- H2O5SZn (P-1), ε_biax = -1.2% in the (100) plane: PBEsol+D3(BJ) (remark: doubtful: the differences between the cells may be largely numerical noise or rounding) hole mass (harmonic mean over directions) 2.071 m_e
- CdSnMgO3 (P4mm), at 2 GPa: r2SCAN meta-GGA hole mass (harmonic mean over directions) 0.641 m_e
- CrGeNbO6Sr (F-43m): DFT (PBE) (remark: doubtful) hole mass (harmonic mean over directions) 2.224 m_e
- B7InN8 (Cmm2): rev-vdW-DF2 (remark: doubtful) hole mass (harmonic mean over directions) 0.697 m_e
- ordered Hg0.25Mg0.75S (P3m1): DFT (PBE) hole mass (harmonic mean over directions) 0.480 m_e, shear modulus (Hill average) 18.07 GPa, Young's modulus (Hill average) 48.77 GPa, elastic constant C11 80.53 GPa, elastic constant C12 45.44 GPa
- AuLiNa6S4 (C2/m): DFT (PBEsol) (remark: doubtful) hole mass (harmonic mean over directions) 1.723 m_e
- La2ZnTiO6 (R-3): DFT (PBEsol) (remark: doubtful) hole mass (harmonic mean over directions) 0.956 m_e
- BiO6Pb2Ta (Amm2): DFT (PBEsol) hole mass (harmonic mean over directions) 0.599 m_e
- Ca2NF (P-3m1): DFT (PBEsol) (remark: doubtful) hole mass (harmonic mean over directions) 1.254 m_e
- YAlO3 (Imma): r2SCAN meta-GGA (remark: doubtful) hole mass (harmonic mean over directions) 1.021 m_e
- GeO8Si2Ti (P3m1), at 5 GPa: DFT-LDA hole mass (harmonic mean over directions) 1.786 m_e
- CdIn2Te4 (cadmium indium telluride) (I-4), same cell size and shape as CdGa2Te4: DFT-LDA hole mass (harmonic mean over directions) 0.128 m_e